Computed values

[DFT (LDA)] a bilayer of α-In2Se3-type In2S3 (fourfold side down) on α-In2Se3-type In2S3 (fourfold side up) midway between AcBbA BcCaB and AcBbA CaAbC stacking, under a vertical pressure of 1 GPa, sites lettered from the bottom, anions in capitals (remark: not checked against measurements; a layer's own planes slip at some shifts, so it may keep its form only by symmetry): energy (enthalpy) relative to AcBbA BcCaB stacking = 32.49 meV per unit cell, perpendicular distance between facing atomic planes of neighbouring layers = 2.822 Å